hydroxylated α-Al2O3(0001), with 15.3 bridging OH per nm², reaction O-H* + Ge2H6 → O-GeH3* + GeH4 (first ligand exchange; GeH3 = germyl), 1.37 nm² cell; r2SCAN+rVV10 (remark: not checked against measurements); adsorption energy prior to reaction (negative values indicate binding) -0.39 eV; ΔE_rxn (separated reactants → separated products) 0.20 eV; ΔE_rxn (separated reactants → separated products, best site found) -0.03 eV; energy of the adsorbed products relative to the separated reactants, prior to desorption -0.11 eV; desorption energy of the gas-phase product 0.31 eV
Ge(100)-2×1 with each dimer capped by one OH and one H and all OH aligned along one side of the row, etch step (*Ge)2(*GeH)Ge(OH) + HF(g) → (*Ge)2GeF(OH) + *GeH2 (HF breaking the Ge-Ge dimer bond), at the Ge coordinated before reaction to one O (1.80 Å) and three Ge (2.44, 2.45, 2.51 Å), the 2.51 Å bond breaking, 1.28 nm² cell; HSE06-D3(BJ)//r2SCAN+rVV10 (remark: not checked against measurements); pre-reaction adsorption energy (negative = favorable) -0.74 eV; energy of the product state with respect to the non-interacting reactants -0.42 eV
α-cristobalite SiO2(101) with 4.9 single silanols per nm², reaction O-Ti(C5H5)(NMe2)2* + O3 → O-Ti(NMe2)2(C5H5O3)* (oxidant's insertion; following O-H* + TiCp(NMe2)3 → O-Ti(C5H5)(NMe2)2* + HNMe2; the grafted Ti is bonded to one O of the surface), 1.63 nm² cell; rev-vdW-DF2//r2SCAN+rVV10 (remark: not checked against measurements; an electron probably moves on adsorption; the surface has already gained unpaired spins); adsorption energy prior to reaction, negative for binding -0.95 eV
Si(100)-(2×1), with one F on each dimer atom, etch step (*Si)SiF3 + Cl(g) → *Si• + SiClF3(g) (Cl• breaking the last Si-Si back bond; once the site has reacted with 2 F2), 1.18 nm² cell; r2SCAN+rVV10 (remark: not checked against measurements; without the halogen atom's spin-orbit coupling); pre-reaction adsorption energy, negative for a bound state -0.17 eV; ΔE_rxn (separated reactants → separated products) -2.35 eV